Simulation summary

When a free-standing [2-1-10] nanowire (d = 0.6 nm) of Al3Ir (space group P63/mmc) (8 atoms per unit cell, composition Al6Ir2, T = 300 K, transport along the wire axis) is calculated with DFT-r2SCAN (remark: not checked against measurements), the ballistic conductance is 3.00 G₀, the ballistic conductance per cross-sectional area is 0.812 ×10¹⁵ S/m², the ratio to the bulk's ballistic conductance per area is 3.46 and the ratio to the bulk's conductivity (at the same constant relaxation time) is 4.61.

When an In atom (bonded to 6 O; to 7 O without the defect; 3.44 Å from the defect) at interstitial H (charge -1; as H on metal; nearest metals In at 1.8 Å, In at 2.2 Å, Ga at 2.7 Å, Zn at 2.8 Å and Ga at 2.9 Å) in amorphous In-Ga-Zn oxide (In:Ga:Zn = 2:1:2) is calculated with LAK on r2SCAN geometries (remark: such values missed their lab check, which had only other elements; a learned potential made the glass; usually not the lowest form at this charge; the sign means little, as η is near 1), the quadrupole coupling C_Q of ¹¹⁵In is -94 MHz.

When a free-standing (001) film of 6 cation layers cut from antipolar orthorhombic (Pbca) HfO2 (indexed on a 10.0 × 5.2 × 5.0 Å cell, with 2 H2O taken up on each face per 52 Å² cell) is calculated with LDA on r2SCAN+rVV10 geometries (remark: the same calculation in r2SCAN+rVV10 missed its lab check; the bare film is only metastable), the energy change from the bare film (per H2O taken up, negative if favorable) is -1.989 eV.

When the etch step (*Ge)SiCl3 + HF(g) + H2O(g) → *GeH + H2O(g) + SiCl3F(g) (HF breaking the last Si-Ge back bond, with H2O as the proton's relay) on H-covered Ge(111) with one adatom bound to each topmost Ge (1.25 nm² surface cell) is calculated with r2SCAN+rVV10, the length of the new Ge-H bond in the product is 1.54 Å.

When the vacancy-silicon pair (V_B–Si_B) in BN (boron nitride) (space group F-43m) (charge +1, spin 3/2, about Cs symmetry, nucleus: N with 3 B at 1.52 to 1.53 Å, 2.85 Å from the atom with the most spin, mean of 2 alike) is calculated with DFT-HSE06, the net p spin on the atom (in its PAW sphere) is 0.491 electrons.

We ran rev-vdW-DF2 on W(s) formation from W(CH3)6(g) and 6 H2O2(g) with 6 CO2(g) and 15 H2(g) as by-products (remark: this method missed its lab check, putting depositions too far uphill) and found that its electronic reaction energy is -15.98 eV, its reaction free energy with each gas at 1 bar (200 °C) is -26.26 eV, its reaction free energy with each gas at 1 bar (300 °C) is -27.85 eV and its reaction free energy with each gas at 1 bar (400 °C) is -29.47 eV.

We ran DFT-r2SCAN on an In atom (bonded to 6 O; 3.90 Å from the defect) at interstitial H (charge -1; as a hydroxyl; nearest metals In at 2.6 Å, In at 2.6 Å, In at 2.9 Å, In at 3.2 Å and In at 3.5 Å) in amorphous In-Ga oxide (In:Ga = 3:1) (remark: such values missed their lab check, which had only other elements; a learned potential made the glass; metals trap two of the electrons, and in HSE06 such forms are almost never as stable as charge +1) and found that its quadrupole coupling C_Q of ¹¹⁵In is 218 MHz and its field-gradient asymmetry η is 0.32.

We ran r2SCAN on r2SCAN+rVV10 geometries on the reaction Si-N + HBr → Si-Br + H-N of one molecule with one Si-N bond in amorphous SiBCN with 8% H (modelled as Si28B24N54C8H10) (mean over 3 typical bonds) (remark: the same calculation in r2SCAN+rVV10 missed its lab check on reaction energies; the glass is a bond-switching model; this glass's gap and easiest reactions may be those of defects; many such bonds gave no path; at some sites the attacked bond doesn't fully break) and found that its reaction energy (from the free gas and the empty glass, negative if favourable) is 4.07 eV.

When an O atom (bonded to 4 In; 2.89 Å from the defect) at an O vacancy holding one H (charge +1; as H on metal; the missing O was bonded to 3 In; nearest metals In at 1.9 Å, In at 2.0 Å, In at 2.1 Å, In at 3.6 Å and In at 3.7 Å) in amorphous In-Zn oxide (In:Zn = 5:1) is calculated with DFT-r2SCAN (remark: not checked against measurements; a learned potential made the glass; without the cell's charged background, about 0.2 eV higher per unit of positive charge; with the core hole its sign may differ), the initial-state O 1s binding-energy shift (relative to its element's mean in the defect-free film) is 0.35 eV and the initial-state O 1s binding-energy shift (relative to the same atom without the defect) is 0.22 eV.

When a Si atom (bonded to 2 F, and to 2 Si of the surface) of intact adsorbed SiF2 on bare NiSi (010) substrate (Pnma axes, b < a, c) (0.89 nm⁻² coverage) is calculated with PBEsol ΔSCF on r2SCAN+rVV10 geometries (remark: not checked against measurements; the thin slab distorts; the surface is metastable, as it has a lower form; at best metastable, as a reacted form is lower), the core-level Si 2p3/2 binding-energy shift (relative to Si bonded to 2 F in gaseous SiF2, after adding the adsorbate-free surface's work function) is -4.47 eV.

When the H-O pair (interstitial H and interstitial O) in RuAl (space group Pm-3m) (CsCl type structure, 108-site supercell) is calculated with DFT-r2SCAN (remark: not checked against measurements), the binding energy (of the most stable configuration found, positive if they attract) is 0.024 eV.

When the reaction CoCp2* → Co(cyclo[CCHCHCHCH])(Cp)* + H* on Co/Si-terminated CoSi(100) precovered with 5.1 CH3 per nm² (surface cell area 1.56 nm²) is calculated with r2SCAN+rVV10//rev-vdW-DF2 (remark: the same calculation in rev-vdW-DF2 missed its lab check on clean surfaces' barriers; any barrier to entering the layer is left out; the slab's lower magnetic state isn't used), the energy of the transition state relative to the gas-phase reactant is -0.58 eV.

When polar orthorhombic (Pca21) HfO2 with Y on 6.25% of the cation sites and P on 6.25% of the cation sites (stress-free, one quasi-random Hf28Y2P2O64 cell) is calculated with DFT-PBEsol (remark: not checked against measurements), the Hill bulk modulus is 174 GPa and the Hill shear modulus is 66 GPa.

When a single PtS2 sheet placed on a single polar sheet of CuGaP2Se6 (√3×√3 overlayer rotated by 30° on a 1×1 polar layer strained to match it, the polar layer's out-of-plane polarization pointing into PtS2, which sits on the side holding the Cu) is calculated with r2SCAN+rVV10 (remark: not checked against measurements; the polarity is only the starting one, as the polar layer doesn't keep both), the interlayer binding energy is 19.31 meV/Å², the interlayer spacing between the facing atomic planes is 3.090 Å, the electrostatic potential step (vacuum above minus below) is -0.402 V and the electron transfer from the polar layer to PtS2 is 12.04 ×10¹² cm⁻².

When Ta self-diffusion along the Σ7 (321)[-111] symmetric tilt grain boundary in bcc Ta is calculated with RPBE (remark: the same calculation in r2SCAN missed its lab check; metastable, as the host can rebuild around the defect; may depend on the cell's width), the migration barrier of the Ta self-interstitial (along [1-45]) is 1.76 eV.

We ran DD-r2SCAN on the phosphorus-beryllium pair (P_N–Be_Ga) in GaN (gallium(III) nitride) (lowest formation energy configuration for each q) (remark: not checked against measurements) and found that its lowest principal value of the elastic dipole (positive if it expands the crystal) (charge 0) is 6.4 eV, its middle principal value of the elastic dipole (positive if it expands the crystal) (charge 0) is 8.3 eV and its highest principal value of the elastic dipole (positive if it expands the crystal) (charge 0) is 9.6 eV.